DFT-PBEsol gives the (100) surface plane of TiHfSr$_2$O$_6$ (I4/m) (d$_{slab}$ = 5.6 Å) an E$_{vac}$ − E$_{CBM}$ of 1.81 eV.